According to r2SCAN+rVV10, single Cr atom on freestanding 1H-phase MoTe₂ monolayer with two Te vacancies on opposite faces at nearest sites (as adsorbed) (remark: this method missed its lab check) has a distance of the atom from the monolayer mid-plane of 2.18 Å.
According to r2SCAN+rVV10, lone cobalt adatom on suspended monolayer graphene with a single C vacancy whose 3 bordering atoms are all nitrogen substitutionals (at the top of the penetration barrier) has a distance of the atom from the monolayer mid-plane of 0.15 Å, a Bader charge of Co of 0.94 e, a Hirshfeld spin population of Co, N↑ − N↓ of 1.94 μ_B, a total spin magnetic moment of 2 μ_B, a shortest Co–N interatomic distance of 1.71 Å and a sheet deformation energy of 1.67 eV.
According to r2SCAN+rVV10, isolated Ta atom on a suspended pristine InSe monolayer (at the top of the penetration barrier) has a distance of the atom from the monolayer mid-plane of 0.65 Å, a Bader charge of Ta of 0.91 e, a Hirshfeld spin population of Ta, N↑ − N↓ of 0.51 μ_B, a total spin magnetic moment of 1 μ_B, a shortest Ta–Se interatomic distance of 2.73 Å and a shortest Ta–In interatomic distance of 2.76 Å.
At the r2SCAN+rVV10 level, one Re atom on free-standing monolayer 1H-WSe2 with two Se vacancies, one in each face and as close as they can be (where it lands) (remark: this method missed its lab check) shows a distance of the atom from the monolayer mid-plane of 1.44 Å.
At the r2SCAN+rVV10 level, one Cu atom on free-standing monolayer h-BN with a single B vacancy, at 4% biaxial tension (where it lands) (remark: this method missed its lab check) shows a distance of the atom from the monolayer mid-plane of 0.61 Å.
According to r2SCAN+rVV10, one W atom on free-standing monolayer h-BN with a six-atom hole (one ring) whose 6 rim atoms each carry one H (where it lands) (remark: this method missed its lab check) has a distance of the atom from the monolayer mid-plane of 2.23 Å.
According to r2SCAN+rVV10, one V atom on free-standing graphene with a single C vacancy whose 3 rim atoms are replaced by N (at the transition state for passing through) has a distance of the atom from the monolayer mid-plane of 0.29 Å, a Bader charge of V of 1.50 e, a Hirshfeld spin population of V, N↑ − N↓ of 1.93 μ_B, a total spin magnetic moment of 2 μ_B, a shortest V–N interatomic distance of 1.75 Å and a shortest V–C interatomic distance of 2.35 Å.
At the r2SCAN+rVV10 level, one Sb atom on suspended single-layer 1H-MoSe₂ with two adjacent Se2 double vacancies, each an empty column (at the top of the penetration barrier) shows a distance of the atom from the monolayer mid-plane of 0.34 Å, a Bader charge of Sb of -0.28 e, a Hirshfeld spin population of Sb, N↑ − N↓ of 0.05 μ_B, a total spin magnetic moment of 1 μ_B, a shortest Sb–Mo interatomic distance of 2.54 Å and a sheet deformation energy of 2.93 eV.
According to r2SCAN+rVV10, a single Ar atom on a pristine freestanding 1H-WS₂ monolayer (physisorbed) has a guest–midplane distance of 4.82 Å, a Bader charge on Ar of -0.01 e, a distance d(Ar–S) from the guest Ar to the sheet's closest S of 3.72 Å, a largest shift in position of a sheet atom of 0.00 Å and a net magnetic moment of 0.00 μ_B.
According to r2SCAN+rVV10, single ruthenium atom on free-standing graphene with a C monovacancy under a 4% biaxial tensile strain (as adsorbed) (remark: this method missed its lab check) has a distance of the atom from the monolayer mid-plane of 1.03 Å.
According to r2SCAN+rVV10, a single Sn adatom on suspended graphene with a Stone–Wales (55-77) defect (at the top of the penetration barrier) has a distance of the atom from the monolayer mid-plane of 0.14 Å, a Bader charge of Sn of 1.57 e, a Hirshfeld spin population of Sn, N↑ − N↓ of 0.00 μ_B, a total spin magnetic moment of 0 μ_B, a shortest Sn–C interatomic distance of 1.94 Å and a sheet deformation energy of 8.84 eV.
According to r2SCAN+rVV10, one Sc atom on free-standing monolayer h-BN with a six-atom hole (one ring) whose 6 rim atoms each carry one H (where it lands) (remark: this method missed its lab check) has a distance of the atom from the monolayer mid-plane of 1.36 Å.
At the r2SCAN+rVV10 level, one Ni atom on free-standing pristine monolayer h-BN, at 6% biaxial tension (where it lands) (remark: this method missed its lab check) shows a distance of the atom from the monolayer mid-plane of 1.72 Å.
According to r2SCAN+rVV10, atomic bromine (one atom) on free-standing single-layer graphene with one V_C defect (permeation TS) has a guest–midplane distance of 0.21 Å, a Bader charge on Br of 0.43 e, a magnetic moment in the PAW sphere of Br of 0.05 μB, a distance d(Br–C) from the guest Br to the sheet's closest C of 1.79 Å, a largest shift in position of a sheet atom of 1.53 Å and a deformation energy E_def of the sheet of 3.56 eV.
According to r2SCAN+rVV10, one Ir atom on free-standing pristine monolayer 1H-WSe2, at 6% biaxial tension (where it lands) (remark: this method missed its lab check) has a distance of the atom from the monolayer mid-plane of 1.17 Å.
According to r2SCAN+rVV10, free-standing h-BN monolayer with one B vacancy, the 3 atoms bordering it swapped for O, plus one Cd adatom (at the top of the penetration barrier) has a distance of the atom from the monolayer mid-plane of 0.04 Å, a Bader charge of Cd of 0.76 e, a Hirshfeld spin population of Cd, N↑ − N↓ of 0.00 μ_B, a total spin magnetic moment of 0 μ_B, a shortest Cd–B interatomic distance of 2.07 Å and a shortest Cd–O interatomic distance of 2.13 Å.
At the r2SCAN+rVV10 level, one nickel atom on a free-standing graphene sheet with a 21.8° tilt boundary of 5- and 7-membered carbon rings (as adsorbed) (remark: this method missed its lab check) shows a distance of the atom from the monolayer mid-plane of 1.32 Å.
According to r2SCAN+rVV10, single Rh atom on freestanding pristine monolayer 1H-MoS₂ (at the top of the penetration barrier) has a distance of the atom from the monolayer mid-plane of 0.64 Å, a Bader charge of Rh of 0.12 e, a Hirshfeld spin population of Rh, N↑ − N↓ of 0.32 μ_B, a total spin magnetic moment of 1 μ_B, a shortest Rh–S interatomic distance of 2.26 Å and a shortest Rh–Mo interatomic distance of 2.44 Å.
According to r2SCAN+rVV10, a single N atom on a pristine freestanding 1H-WS₂ monolayer (where the atom lands) has a guest–midplane distance of 3.06 Å, a Bader charge on N of -0.95 e, a magnetic moment in the PAW sphere of N of 0.53 μB, a distance d(N–S) from the guest N to the sheet's closest S of 1.53 Å, a largest shift in position of a sheet atom of 0.06 Å and a net magnetic moment of 1 μ_B.
At the r2SCAN+rVV10 level, one Ru atom on free-standing pristine monolayer 1H-WSe₂, at 4% biaxial tension (at the top of the penetration barrier) shows a distance of the atom from the monolayer mid-plane of 2.16 Å, a Bader charge of Ru of 0.13 e, a Hirshfeld spin population of Ru, N↑ − N↓ of 1.36 μ_B, a total spin magnetic moment of 2 μ_B, a shortest Ru–Se interatomic distance of 2.34 Å and a shortest Ru–W interatomic distance of 2.34 Å.
At the r2SCAN+rVV10 level, one Pd atom on suspended single-layer 1H-MoS₂ with two adjacent S2 double vacancies, each an empty column (as adsorbed) (remark: this method missed its lab check) shows a distance of the atom from the monolayer mid-plane of 1.99 Å.
According to r2SCAN+rVV10, one W atom on free-standing pristine monolayer 1H-WSe₂, at 4% biaxial tension (as adsorbed) (remark: this method missed its lab check) has a distance of the atom from the monolayer mid-plane of 3.06 Å.
At the r2SCAN+rVV10 level, one Cr atom on suspended single-layer 1H-MoSe₂ with two adjacent Se2 double vacancies, each an empty column (at the top of the penetration barrier) shows a distance of the atom from the monolayer mid-plane of 1.27 Å, a Bader charge of Cr of 0.73 e, a Hirshfeld spin population of Cr, N↑ − N↓ of 3.12 μ_B, a total spin magnetic moment of 0 μ_B, a shortest Cr–Mo interatomic distance of 2.44 Å and a shortest Cr–Se interatomic distance of 2.50 Å.
At the r2SCAN+rVV10 level, one W atom on free-standing pristine graphene, at 4% biaxial tension (at the transition state for passing through) shows a distance of the atom from the monolayer mid-plane of 0.38 Å, a Bader charge of W of 1.66 e, a Hirshfeld spin population of W, N↑ − N↓ of 0.66 μ_B, a total spin magnetic moment of 0 μ_B, a shortest W–C interatomic distance of 1.94 Å and a sheet deformation energy of 11.71 eV.
According to r2SCAN+rVV10, Mg adatom on free-standing graphene with a divacancy having 4 edge C atoms substituted by O (at the top of the penetration barrier) (remark: the top is a crossing of two electronic states) has a distance of the atom from the monolayer mid-plane of 0.59 Å, a Bader charge of Mg of 1.78 e, a Hirshfeld spin population of Mg, N↑ − N↓ of 0.00 μ_B, a total spin magnetic moment of 0 μ_B, a shortest Mg–O interatomic distance of 1.96 Å and a sheet deformation energy of 0.64 eV.
According to r2SCAN+rVV10, single Cu atom on freestanding pristine monolayer 1H-MoSe₂ (at the top of the penetration barrier) has a distance of the atom from the monolayer mid-plane of 0.00 Å, a Bader charge of Cu of 0.16 e, a Hirshfeld spin population of Cu, N↑ − N↓ of 0.11 μ_B, a total spin magnetic moment of 1 μ_B, a shortest Cu–Mo interatomic distance of 2.29 Å and a shortest Cu–Se interatomic distance of 2.48 Å.
At the r2SCAN+rVV10 level, single Cu atom on freestanding monolayer 1H-MoS₂ with a top-and-bottom S pair both substituted by O (at the top of the penetration barrier) shows a distance of the atom from the monolayer mid-plane of 0.00 Å, a Bader charge of Cu of 0.28 e, a Hirshfeld spin population of Cu, N↑ − N↓ of 0.07 μ_B, a total spin magnetic moment of 1 μ_B, a shortest Cu–S interatomic distance of 2.19 Å and a shortest Cu–Mo interatomic distance of 2.36 Å.
At the r2SCAN+rVV10 level, Ru single atom + V_Se(top) + V_Se(bottom), nearest pair, in free-standing 1T-PtSe₂ monolayer (at the top of the penetration barrier) shows a distance of the atom from the monolayer mid-plane of 0.83 Å, a Bader charge of Ru of 0.44 e, a Hirshfeld spin population of Ru, N↑ − N↓ of 1.86 μ_B, a total spin magnetic moment of 2 μ_B, a shortest Ru–Pt interatomic distance of 2.42 Å and a shortest Ru–Se interatomic distance of 2.61 Å.
At the r2SCAN+rVV10 level, a single Mn adatom on suspended graphene with a six-atom vacancy formed by removing one hexagonal ring (as adsorbed) (remark: this method missed its lab check) shows a distance of the atom from the monolayer mid-plane of 0.00 Å.
At the r2SCAN+rVV10 level, Li single atom + V_S(top) + V_S(bottom), nearest pair, in free-standing 1T-HfS₂ monolayer (as adsorbed) (remark: this method missed its lab check) shows a distance of the atom from the monolayer mid-plane of 2.69 Å.
At the r2SCAN+rVV10 level, one Ni atom on a perfect, vacancy-free 1T-TiS₂ ML sheet (freestanding) (as adsorbed) (remark: this method missed its lab check) shows a distance of the atom from the monolayer mid-plane of 1.79 Å.
At the r2SCAN+rVV10 level, one Rh atom on suspended single-layer 1H-WS₂ containing one W vacancy (in the ground-state configuration) shows a distance of the atom from the monolayer mid-plane of 0.22 Å, a Bader charge of Rh of 0.36 e, a Hirshfeld spin population of Rh, N↑ − N↓ of 0.11 μ_B, a total spin magnetic moment of 1 μ_B, a shortest Rh–S interatomic distance of 2.28 Å and a shortest Rh–W interatomic distance of 2.83 Å.